Task: estimate the r2SCAN+rVV10 result for the reaction GeH3C4H9(g) → GeH2C4H9* + H* (dissociative adsorption) at the two atoms of one dimer (bare Si and bare Si) on clean Si(001)-(2×1) (2.36 nm² cell) (remark: not checked against measurements).
Answer: reactant adsorption energy (negative if bound) -0.85 eV and energy of reaction, from isolated reactants to product -2.70 eV

Q: What does ωB97M-V/SMD//B3LYP-D4 with no outer waters and a literature proton hydration energy give for the aqueous equilibrium [Mo(OH)4(H2O)2] + Cl⁻ + H⁺ ⇌ [MoCl(OH)3(H2O)2] + H2O (remark: not checked against measurements, and ωB97M-V/SMD's mean absolute error on binding constants is 8.1 log units)?
A: The logarithmic equilibrium constant log K at 25 °C is 12.1 and the standard Gibbs free energy of reaction at 25 °C is -69.2 kJ/mol.

Q: What does ωB97M-V/C-PCM//B3LYP-D4 give for the aqueous-phase reaction between HF and Te(GeH3)(GeH2OH) forming TeH(GeH3) and GeH2F(OH) (undissociated molecules at 1 mol/L in pure water, no explicit solvent) (remark: checked against only a few measurements)?
A: The Δ_rG(25 °C) is -11.1 kJ/mol.

Task: estimate the r²SCAN result for (110) cleavage of Al1 Ir1 [Pm-3m, #221] (cut between atomic planes 2.12 Å apart, with Ir and Al outermost on both sides).
Answer: decohesion energy without relaxation at a separation of 0.15 Å beyond the equilibrium interplanar spacing 0.173 J/m2, decohesion energy without relaxation at a separation of 0.3 Å beyond the equilibrium interplanar spacing 0.570 J/m2, decohesion energy without relaxation at a separation of 0.45 Å beyond the equilibrium interplanar spacing 1.053 J/m2, decohesion energy without relaxation at a separation of 0.6 Å beyond the equilibrium interplanar spacing 1.548 J/m2, decohesion energy without relaxation at a separation of 0.8 Å beyond the equilibrium interplanar spacing 2.155 J/m2 and decohesion energy without relaxation at a separation of 1.05 Å beyond the equilibrium interplanar spacing 2.788 J/m2

Task: estimate the DFT-LDA result for orthorhombic Pca2_1 Hf0.5Zr0.5O2 with Al and Sc on 6.25% and 6.25% of the cation sites and compensating V_O on 3.12% of the O sites (stress-free, one quasi-random Hf14Zr14Al2Sc2O62 cell, uniform polarization reversal with oxygen crossing the cation planes, through Pbcm) (remark: the same calculation in r2SCAN+rVV10 missed its lab check; a more distorted form of the stress-free polar phase is lower; real films switch at far lower fields).
Answer: homogeneous-switching coercive field from the path's steepest slope, forward 15.9 MV/cm and backward intrinsic coercive field (maximum-slope estimate from the switching path) 15.6 MV/cm

Task: estimate the r²SCAN result for one added water molecule (whole or as two hydroxyls) in amorphous In-Ga oxide (In:Ga = 1:5) (at a site beside a void where it rests at charge 0 as two hydroxyls, with O bonded to Ga at 1.96 Å, Ga at 2.25 Å, In at 2.31 Å, and O bonded to Ga at 1.91 Å, Ga at 1.96 Å, Fermi level at the conduction band minimum, against water vapour) (remark: a learned potential made the glass; not checked against measurements, and a related check on crystals missed; without dispersion; one site in one model).
Answer: E_form, charge state 0 -0.67 eV

Q: What does rev-vdW-DF2 give for the conversion of one adsorbed Si2H6 to 2 adsorbed SiH3 species on the molybdenum (110) surface precovered by (CH3)3CN at an areal density of 2.9 per nm² (1.75 nm² cell) (remark: this method missed its lab check on clean surfaces' barriers; an adsorbed state may be short-lived; the path may rise further; only an estimate, as no saddle converged)?
A: The reverse reaction barrier with respect to separately adsorbed products is 3.95 eV.

Task: estimate the LC-ωPBE-D3(BJ)/SMD//B3LYP-D4 with no outer waters result for the aqueous conversion of [Cu(C2H2N3)(H2O)4]⁺ (square pyramidal, doublet, ligand bound by 1 ring N) to [Cu(C2H2N3)(H2O)5]⁺ (octahedral, doublet, ligand bound by 1 ring N) (balanced by liquid water; ligand, in any protonation state: 1,2,3-triazole) (remark: not checked against measurements).
Answer: ΔG⦵ at 25 °C 6.5 kJ/mol

Task: estimate the ωB97M-V//ωB97X-D3(BJ) result for the gas-phase dissociation Rh(hfac)(C2H4)2⁺ → Rh(C2H4)2 + hfac⁺ (rearranged) (hfac: hexafluoroacetylacetonato) (remark: not checked against measurements).
Answer: 0 K dissociation energy 6.19 eV

Q: What does r2SCAN+rVV10 give for a 5-layer stack of WSe2 in AbA BcB CaC AcA BaB stacking (sites lettered from the bottom, anions in capitals) (remark: not checked against measurements)?
A: The conduction band minimum at 0.53 of the way along Γ–K relative to the top vacuum level is -3.799 eV, the CBM weight on layer 1 from the bottom is 16 %, the CBM weight on layer 2 from the bottom is 29 %, the CBM weight on layer 3 from the bottom is 28 %, the CBM weight on layer 4 from the bottom is 19 % and the CBM weight on layer 5 from the bottom is 7 %.

Q: What does RPBE on r2SCAN+rVV10 geometries give for single Al atom on freestanding monolayer 1H-MoTe2 with a V_Mo defect (remark: the same calculation in r2SCAN+rVV10 missed its lab check)?
A: The binding strength at the deepest site, measured from the isolated atom (positive if bound) is 4.62 eV and the energy at the most stable site relative to an adatom on the pristine sheet is -3.68 eV.

Q: What does r2SCAN+rVV10 give for the reaction Mg* + 2 Cl* + 2 N2H4(g) → Mg vacancy + MgCl2(N2H4)2(g) at a top Mg atom (originally bonded to 5 Cl) on MgCl2(10-14) (1.56 nm² cell) (remark: not checked against measurements)?
A: The energy change of the overall reaction per etched atom is 0.60 eV.